First-principles data

La2 O1 S1 Te1 (I-4m2) by DFT (PBEsol) (remark: doubtful: the cell and its end members may not have kept one structure) → excess enthalpy over a mechanical mixture of I4/mmm La2O2Te and I4/mmm La2S2Te 274.4 meV atom⁻¹